crystal & symmetry & system & method & average volume per atom [Å^3/atom] \\
\hline
MoRh & #65 & - & SOGGA & 14 \\
In$_{4}$Te$_{2}$SeS & #160 & +0.75% biaxial strain in the (0001) plane & vdW-DF3-opt1 & 31 \\
CdAl4Sb4O & R3m & - & DFT (PBEsol) & 27 \\
Sn$_{3}$MgS$_{4}$ & #221 & - & DFT (PBEsol) & 22 \\